{"compound": "ZrMoSeTe3", "space_group": "P3m1", "system": "I(Te) defect (site 3 of 3), substituted fraction x = 1/12", "method": "optB88-vdW", "average DOS within approximately ±0.4 eV of the Fermi level [states/eV per atom]": 0.439}
{"compound": "Hf3Rh2CuGaAl2", "space_group": "Cm", "system": "Ge substituting for Al, 1 in 6", "method": "r2SCAN+SOC", "remark": "doubtful: the average over energy may be far from the value at the Fermi level itself, and can even change the other way", "average DOS within approximately ±0.4 eV of the Fermi level [states/eV per atom]": 0.322}
{"compound": "Fe2Co5Ge", "space_group": "Pbam", "system": "Al(Ge) defect, substituted fraction x = 1/4", "method": "HSE06 hybrid DFT", "remark": "doubtful: the cell isn't fully relaxed", "average DOS within approximately ±0.4 eV of the Fermi level [states/eV per atom]": 0.230, "spin polarization P close to the Fermi level [%]": 1.25, "net magnetic moment of the simulation cell (spin only) [Bohr magnetons]": 61.26, "max. atomic spin moment ms [Bohr magnetons]": 3.359}
{"compound": "In2AlSb3", "space_group": "Pmmn", "system": "neutral Al(i) defect, periodic cell with 24 atoms", "method": "r2SCAN meta-GGA", "average DOS within approximately ±0.4 eV of the Fermi level [states/eV per atom]": 0.347}
{"compound": "InGa3AsSb3", "space_group": "R3m", "method": "DFT (PBEsol)", "average DOS within approximately ±0.4 eV of the Fermi level [states/eV per atom]": 0.075}
{"compound": "Mg2PtH4", "space_group": "Fmmm", "method": "TM", "average DOS within approximately ±0.4 eV of the Fermi level [states/eV per atom]": 0.092}
{"compound": "MnPd3Al4", "space_group": "P4/mmm", "method": "r2SCAN meta-GGA", "average DOS within approximately ±0.4 eV of the Fermi level [states/eV per atom]": 0.348, "spin polarization P close to the Fermi level [%]": -6.57, "max. atomic spin moment ms [Bohr magnetons]": 3.325}
{"compound": "HfV6P4", "space_group": "P-6m2", "system": "neutral Va(V) defect (11-fold site), periodic cell with 33 atoms", "method": "r2SCAN meta-GGA", "remark": "doubtful: the average over energy may be far from the value at the Fermi level itself, and can even change the other way", "average DOS within approximately ±0.4 eV of the Fermi level [states/eV per atom]": 0.802}